According to hybrid DFT (HSE06), the (110) surface of intermetallic Ru2CoCuAl2 (P4/mmm, No. 123) (6.1 Å thick layer) (remark: doubtful: it includes the strain energy of another functional's geometry) has a surface energy σ of 1.75 J m-2. At the DFT (PBEsol) level, cesium tetrafluoroarsenate(III) (CsAsF4) (C2, No. 5) (remark: doubtful) shows a directionally averaged hole effective mass (harmonic mean) of 5.737 m_e. At the DFT (r2SCAN) level, the (11-20) surface of KGdS2 (R-3m) (4.0 Å film) shows a highest spin magnetic moment among all atomic sites of 6.791 μ_B. At the r2SCAN+SOC level, the Va_{C}^× defect (next to 5 Nb and 1 Ta) in ordered Ta0.5Nb0.5C (P4/nmm, No. 129) (32 atoms per supercell) shows a DOS within ~0.4 eV of E_F of 0.310 states/eV per atom.